{"compound": "strontium iodide (Sr2I3)", "space_group": "P63mc", "method": "r2SCAN+rVV10", "magnetic moment [μB per atom]": 0.00}
{"compound": "ordered Ba0.5Sr0.5I2", "space_group": "P212121", "method": "r2SCAN+rVV10", "magnetic moment [μB per atom]": 0.00}
{"compound": "NbSiSeBr7", "space_group": "C2", "method": "r2SCAN+D4", "magnetic moment [μB per atom]": 0.00}
{"compound": "intermetallic Fe2RuRh", "space_group": "Fm-3m", "method": "r2SCAN", "magnetic moment [μB per atom]": 2.25}
{"compound": "Na2La2C3N12", "space_group": "C2/m", "method": "r2SCAN", "magnetic moment [μB per atom]": 0.00}
{"compound": "CsAuI2Cl", "space_group": "I4/mmm", "method": "r2SCAN", "magnetic moment [μB per atom]": 0.00}
{"compound": "Mg4Sc4B6O5", "space_group": "R-3m", "method": "PBE", "magnetic moment [μB per atom]": 0.00}
{"compound": "cesium vanadium tungsten oxide (CsVWO6)", "space_group": "Imma", "method": "r2SCAN", "magnetic moment [μB per atom]": 0.00}